{"compound": "cubic Fe1 Ga1 Rh1 Zr1", "space_group": "F-43m, No. 216", "system": "+0.75% equibiaxial strain in (001)", "method": "MACE-MPA-0 (machine-learned potential)", "remark": "without LO-TO splitting", "highest phonon wavenumber at q = 0 (without LO–TO splitting) [cm^-1]": 199}
{"compound": "Ti2Pt2NiCuAl2", "space_group": "P-4m2", "system": "-3% uniaxial strain along [001], other dimensions held", "method": "MACE-MPA-0 (machine-learned potential)", "softest optical mode frequency at q = 0 (negative if unstable) [cm^-1]": -64.78}
{"compound": "hexagonal O1 Sr1", "space_group": "P63/mmc, No. 194", "system": "initial structure: wurtzite", "method": "r2SCAN+D3(BJ)", "softest optical mode frequency at q = 0 (negative if unstable) [cm^-1]": 125.5, "one-third of the trace of the high-frequency dielectric tensor": 3.161, "n∞ (orientational average)": 1.778, "optical birefringence (extraordinary minus ordinary)": 0.005, "lab value": "O1 Sr1 (Fm-3m): electronic permittivity = 3.31 (square of refractive index, labelled sodium D line), refractive index = 1.87 (average index)"}
{"compound": "Sn4Si3C", "space_group": "P3m1", "system": "+2.25% biaxial strain in the (0001) plane", "method": "PBEsol", "softest optical mode frequency at q = 0 (negative if unstable) [cm^-1]": 42.55}